Computed values

## gaseous Ag(N2), name: (dinitrogen)silver
ωB97M-V//ωB97X-D3(BJ) results
Ag 5s character of the excess-electron orbital in the relaxed anion: 100 %
r_rms of the extra electron's orbital in the relaxed anion: 2.3 angstrom

## gaseous Ag(PF3), name: (trifluorophosphine)silver
ωB97M-V//ωB97X-D3(BJ) results
Ag 5s character of the excess-electron orbital in the relaxed anion: 80 %
P 3p character of the excess-electron orbital in the relaxed anion: 10 %
r_rms of the extra electron's orbital in the relaxed anion: 2.3 angstrom